DFT results

With VASP (PBEsol with hybrid band edges), we obtain for GaAs doped to 10^20.7 cm⁻³ with zinc and grown at 1000 °C with the anion chemical potential a fraction 0.75 of the way from the anion-poor to the anion-rich limit a log₁₀(p/cm⁻³) of 20.36, an acceptor level E_A of 0.0223 eV and a supersaturation in energy terms of 0.0481 eV.